DFT results

Pt₂PdFe (P4/mmm), -1.5% strain applied along the [110] axis | N12 (remark: without LO-TO splitting) | highest-frequency Γ mode without LO–TO splitting 212 cm⁻¹
Cd₅SeTe₄ (R3m), biaxial ε∥ = -2%, (0001) plane | PET-OMat-S (machine-learned potential) | lowest optical-branch frequency at the BZ center (negative for an imaginary mode) 20.33 cm⁻¹
Sc₄SiSe₃ (I4/mmm) | r²SCAN | mean atomic volume 20 A^3/atom
AlAuTe₂ (I4̄2d) | HSE06 | computed min. direct gap 1.168 eV | hole effective mass (harmonic mean over directions) 0.215 m_e
Al₄Ga₃InEu₂Ba₂ (I4mm) | PBEsol | formation enthalpy -0.4 eV per atom
Ga₂Mg₂S₃Te₂ (P3̄m1), at the lattice parameters of Mg₂Al₂S₃Te₂ | vdW-DF3-opt1 | computed min. direct gap 1.871 eV
AlYP₂ (P3m1) | vdW-DF2 | mean atomic volume 27 A^3/atom
K₃RbSe₂ (P4̄m2) | PBEsol | ε(0) 6
GaAgI₄ (I4̄) | PBEsol | elastic constant C13 7.87 GPa | elastic constant C33 15.91 GPa | elastic constant C44 7.92 GPa | Poisson's ratio (Voigt–Reuss–Hill average) 0.246 | longitudinal wave speed cL in a polycrystal 1.756 km/s | transverse elastic wave velocity in the polycrystal 1.020 km/s
Li₃K₂I₅ (C2/m), under +1.8% shear between [001] and [010] | MACE-MPA-0+D3(BJ) (machine-learned potential) | strain energy Es 0.266 meV per atom | shearing stress 0.143 GPa
Sr2CdBi2 (Cmc21) | PBEsol | length of lattice vector a 4.856 Å | length of lattice vector b 18.05 Å | c-axis lattice parameter 7.790 Å | calculated density 6.863 g/cm³ | average distance from each atom to its closest neighbor 3.105 Å
rock-salt LaN (Fm-3m) | RPA@r2SCAN | E − EWZ -58.50 meV per atom
PdNbSi (I4mm) | SevenNet-l3i5 (machine-learned potential) | incompressibility 174 GPa
HgMg₄Te₅ (R3m) | MACE-MPA-0 (machine-learned potential) | polycrystalline shear modulus in the Voigt-Reuss-Hill approximation 12.21 GPa | VRH Young's modulus 32.63 GPa | elastic constant C11 53.57 GPa | elastic constant C12 25.79 GPa | elastic constant C13 21.15 GPa | elastic constant C33 55.20 GPa
ScY3Ga2N6 (P3m1) | HSE06 | computed energy gap 2.0 eV
Al₃Pd₂Sr (P6/mmm) | PBEsol (remark: without LO-TO splitting) | highest-frequency Γ mode without LO–TO splitting 385 cm⁻¹